{"formula": "orthorhombic BaLaCuS3", "sg": "Cmcm, orthorhombic", "xc": "DD-r²SCANH", "calculated Eg (direct) [eV]": 2.917}
{"formula": "stannite-type Cu2ZnGeS4", "xc": "PBEsol", "highest Γ-point phonon frequency of the simulation cell [cm⁻¹]": 367.6}
{"formula": "orthorhombic HfSi2GeO8", "sg": "Cmm2, orthorhombic", "case": "P = 1.5 GPa", "xc": "r2SCAN", "calculated band gap Eg [eV]": 3.5}
{"formula": "NaCl-type CdSe", "xc": "optB88-vdW", "average DOS within approximately ±0.2 eV of the Fermi level [states/eV per atom]": 0.353, "⟨vF⟩ [10⁵ m/s]": 3.876}
{"formula": "orthorhombic CsTlCu2Cl4", "sg": "I222, orthorhombic", "xc": "r2SCAN", "remark": "doubtful", "me* [mₑ]": 1.13}
{"formula": "cubic Co3InC", "sg": "Pm-3m, cubic", "xc": "SOGGA", "average volume per atom [Å3/atom]": 11}
{"formula": "SiO2", "sg": "C2221", "xc": "PBEsol", "static εr": 4, "experimental value": "SiO2 (phase not stated): static permittivity = 4 (298 K)"}
{"formula": "CuAgAl2C2O2Cl8", "sg": "P1", "case": "+0.75% uniaxial strain along [010]", "xc": "DD-RSH-CAM", "calculated Eg (direct) [eV]": 8.392}
{"formula": "monoclinic CdHgZn2Te4", "sg": "Cm, monoclinic", "case": "+2% strain along the [100] axis, no transverse cell relaxation", "xc": "PBEsol", "remark": "without LO-TO splitting", "top zone-centre optical mode [cm⁻¹]": 171}
{"formula": "ScLa2Zn3", "sg": "P4/mmm", "xc": "r²SCAN+SOC", "average DOS within approximately ±0.2 eV of the Fermi level [states/eV per atom]": 0.963}
{"formula": "trigonal BaVAsO6", "sg": "P312, trigonal", "xc": "PBEsol+U", "me* [mₑ]": 1.01}
{"formula": "tetragonal Mg4ScAg", "sg": "P4/mmm, tetragonal", "xc": "SCAN", "average volume per atom [Å3/atom]": 21}